Within r²SCAN on HSE06 geometries, a Hf-site vacancy in monoclinic hafnium oxide (space group #14) (charge +1, spin 1/2, about C1 symmetry, nucleus: Hf with 7 O at 2.02 to 2.24 Å, 4.22 Å from the atom with the most spin) (remark: a lower, rearranged state exists; the state is in doubt) is found to have a N↑ − N↓ in the atom's Voronoi cell of 0.008 electrons.

A defect pair of Zn on a lattice site and Ge on a lattice site in c-silicon (charge +1, spin 3/2, about C3v symmetry, nucleus: Si with 4 Si at 2.36 Å, 5.92 Å from the atom with the most spin, mean of 3 alike) was studied in DD-PBE0 on HSE06 geometries (remark: the ground state is unsure; probably depends on the cell's size; sensitive to the k-mesh), where its N↑ − N↓ in the atom's Voronoi cell equals 0.033 electrons.

A C dopant on a Si site in β-silicon nitride (charge -1, spin 1/2, about C1 symmetry, nucleus: Si with 4 N at 1.72 to 1.79 Å, 3.0 Å from the atom with the most spin) was studied in hybrid DFT (HSE06) (remark: this charge is never the stable one), where its N↑ − N↓ in the atom's Voronoi cell equals 0.024 electrons, its atomic s spin population ρs (PAW sphere) equals 0.007 electrons, its integrated p spin density inside the atomic PAW sphere equals 0.010 electrons and its d contribution to the site's PAW-sphere spin magnetisation equals 0.002 electrons.

A defect pair of a Si-site vacancy and an As dopant on a Si site in 4H-silicon carbide (4H polytype, charge -2, spin 1/2, on the quasi-cubic site of Si and the quasi-cubic site of Si, about C1 symmetry, nucleus: Si with 4 C at 1.83 to 1.91 Å, 1.83 Å from the atom with the most spin) was studied in hybrid DFT (HSE06), where its N↑ − N↓ in the atom's Voronoi cell equals 0.006 electrons, its atomic s spin population ρs (PAW sphere) equals -0.004 electrons, its integrated p spin density inside the atomic PAW sphere equals -0.008 electrons and its d contribution to the site's PAW-sphere spin magnetisation equals 0.010 electrons.

Interstitial F in α-quartz silica (space group #154) (charge 0, spin 1/2, about C1 symmetry, nucleus: Si with 1 F at 1.62 Å and 4 O at 1.62 to 2.04 Å, 2.04 Å from the atom with the most spin) was studied in DD-PBE0 on HSE06 geometries, where its N↑ − N↓ in the atom's Voronoi cell equals -0.009 electrons.